Relaxed structures from a DFT study of the aqueous cleavage of the Zr-O bond of Zr(OH)3-OSi(OH)3 (a cluster model of a silicate of Zr) by HF2⁻; 3 further explicit waters

They can include metastable forms and fragments. Learned potentials proposed many of the starting structures.

The reactants' complex (2 F, 13 H, 10 O, 1 Si and 1 Zr atoms, charge -1, singlet), relaxed in B3LYP-D4 in a continuum of water:
27
pbc="F F F"
O 0.734 0.818 -3.976
Si 0.449 -0.068 -2.621
O -0.774 -1.115 -2.941
O 1.875 -0.856 -2.396
O 0.078 0.847 -1.343
Zr -0.326 1.43 0.529
O 1.038 2.868 0.792
O -1.89 2.64 0.285
O -0.807 1.311 2.746
F 0.761 -0.272 3.748
F -1.275 -2.401 -0.742
O -1.741 -0.356 0.619
O 1.232 -2.374 -0.176
O 1.178 -0.099 1.265
H 0.032 1.406 -4.29
H -1.06 -1.653 -2.151
H 1.856 -1.478 -1.633
H 1.977 2.809 1.012
H -2.848 2.533 0.346
H -0.184 0.675 3.283
H -0.85 2.156 3.219
H -1.57 -1.209 0.086
H -2.089 -0.622 1.484
H 1.594 -3.206 0.162
H 0.26 -2.529 -0.36
H 1.228 -0.974 0.796
H 1.12 -0.282 2.257
